orthorhombic InLaO3 (space group No. 62); HSE; lattice thermal conductivity in its best direction at 300 K by the Boltzmann equation in HSE06 3.64 W/(m K)
Ruddlesden-Popper Ba2O4Sn (space group No. 139); HSE; lattice thermal conductivity in its best direction at 300 K by the Boltzmann equation in HSE06 5.83 W/(m K)
BaO6Te2 (space group No. 63); HSE; lattice thermal conductivity in its best direction at 300 K by the Boltzmann equation in HSE06 2.16 W/(m K)
FeAl3 (space group P42/mnm); HSE; lattice thermal conductivity in its best direction at 300 K by the Boltzmann equation in HSE06 11.06 W/(m K)
HfO2 (space group P42/nmc), temperature: 300; HSE; lattice thermal conductivity in its best direction at 300 K by the Boltzmann equation in HSE06 4.32 W/(m K); mean lattice thermal conductivity with one isotope of each element at 300 K by the Boltzmann equation in HSE06 4.14 W/(m K); share of the heat-carrying phonons' scattering that is by four-phonon collisions at 300 K by the Boltzmann equation in HSE06 15.6 %; free path beyond which half of the heat is carried at 300 K by the Boltzmann equation in HSE06 1.6 nm; lattice thermal conductivity along a at 300 K by the Boltzmann equation in HSE06 4.32 W/(m K); lattice thermal conductivity along b at 300 K by the Boltzmann equation in HSE06 4.32 W/(m K) [observed: HfO2 (phase not stated): thermal conductivity = 1.7 W/(m K) (298 K, typical insulator ceramic, specific gravity 9.0)]
In2SnTe (space group No. 122), temperature: 300; HSE (remark: k-mesh untested); lattice thermal conductivity in its best direction at 300 K by the Boltzmann equation in HSE06 4.15 W/(m K); mean lattice thermal conductivity with one isotope of each element at 300 K by the Boltzmann equation in HSE06 4.06 W/(m K); lattice thermal conductivity along a at 300 K by the Boltzmann equation in HSE06 4.15 W/(m K); lattice thermal conductivity along b at 300 K by the Boltzmann equation in HSE06 4.15 W/(m K); lattice thermal conductivity along c at 300 K by the Boltzmann equation in HSE06 3.78 W/(m K)
IKNiO6 (space group No. 149), temperature: 300; HSE; lattice thermal conductivity in its best direction at 300 K by the Boltzmann equation in HSE06 14.70 W/(m K); mean lattice thermal conductivity with one isotope of each element at 300 K by the Boltzmann equation in HSE06 10.45 W/(m K); share of the heat-carrying phonons' scattering that is by four-phonon collisions at 300 K by the Boltzmann equation in HSE06 11.0 %; free path beyond which half of the heat is carried at 300 K by the Boltzmann equation in HSE06 28.3 nm; lattice thermal conductivity along a at 300 K by the Boltzmann equation in HSE06 14.70 W/(m K); lattice thermal conductivity along b at 300 K by the Boltzmann equation in HSE06 14.70 W/(m K)
Hg2Sn2Sb3P (space group C2), temperature: 300; HSE (remark: without scattering by electrons, k-mesh untested; metallic, and in good metals electrons carry most of the heat; the lattice part leaves out scattering by electrons, so may be too high); lattice thermal conductivity in its best direction at 300 K by the Boltzmann equation in HSE06 1.40 W/(m K); mean lattice thermal conductivity with one isotope of each element at 300 K by the Boltzmann equation in HSE06 1.34 W/(m K); lattice thermal conductivity along a at 300 K by the Boltzmann equation in HSE06 1.40 W/(m K); lattice thermal conductivity along b at 300 K by the Boltzmann equation in HSE06 1.24 W/(m K); lattice thermal conductivity along c at 300 K by the Boltzmann equation in HSE06 1.36 W/(m K)
Mo2SiO8 (space group P2/c); HSE; lattice thermal conductivity in its best direction at 300 K by the Boltzmann equation in HSE06 10.89 W/(m K)
Cd2CuInS4 (space group No. 121); HSE; lattice thermal conductivity in its best direction at 300 K by the Boltzmann equation in HSE06 8.34 W/(m K); rise in the lattice thermal conductivity in HSE06 at 300 K with one isotope of each element 0.97 %
AgInMg2Te4 (space group No. 121); HSE; lattice thermal conductivity in its best direction at 300 K by the Boltzmann equation in HSE06 3.25 W/(m K)
Rb3AuPb4 (space group Pmmn); HSE; lattice thermal conductivity in its best direction at 300 K by the Boltzmann equation in HSE06 0.58 W/(m K)